1. Sn3Zn3Zr2 [Pmmm]: GGA-PBEsol density of states within about 0.4 eV of the Fermi energy 0.464 states/eV per atom
2. Pt2Y3Zn9 [C2/m], neutral Y vacancy defect (next to 4 Pt and 12 Zn), supercell size: 28 atoms: r2SCAN meta-GGA density of states within about 0.4 eV of the Fermi energy 0.455 states/eV per atom
3. Al2CuPt2Ru [P-4m2], neutral Cu vacancy defect, supercell size: 24 atoms: r2SCAN+SOC density of states within about 0.4 eV of the Fermi energy 0.679 states/eV per atom
4. Au3Ag [Pmm2], neutral Ag vacancy, 32-atom cell: WC density of states within about 0.4 eV of the Fermi energy 0.270 states/eV per atom
5. C5Si2TiW2 [P3m1], neutral Si vacancy defect (site 2 of 2), supercell size: 40 atoms: r2SCAN meta-GGA (remark: doubtful: the average over energy may be far from the value at the Fermi level itself, and can even change the other way) density of states within about 0.4 eV of the Fermi energy 0.322 states/eV per atom
6. InPd3 [Pm-3m], Bi substitutional on In, sublattice concentration 1/8: r2SCAN meta-GGA density of states within about 0.4 eV of the Fermi energy 0.663 states/eV per atom
7. LaAl [Cmcm], Cd substituting for Al (4-fold site), 25% Cd: DFT-LDA density of states within about 0.4 eV of the Fermi energy 0.757 states/eV per atom
8. ordered W0.75Mo0.25Si2 [Cmmm]: GGA-PBEsol density of states within about 0.4 eV of the Fermi energy 0.128 states/eV per atom
9. Ga3Pt4SnSr2 [P-4m2], neutral Pt vacancy defect (site 1 of 3), supercell size: 30 atoms: GGA-PBEsol density of states within about 0.4 eV of the Fermi energy 0.451 states/eV per atom
10. Ti2Pt2CoCu3 [Pm]: HSE06 hybrid DFT density of states within about 0.4 eV of the Fermi energy 0.293 states/eV per atom
11. Ca2Pd2Si [Fdd2]: optB88-vdW density of states within about 0.4 eV of the Fermi energy 0.417 states/eV per atom
12. Ca2Mg9La [C2/m]: GGA-PBEsol density of states within about 0.4 eV of the Fermi energy 0.688 states/eV per atom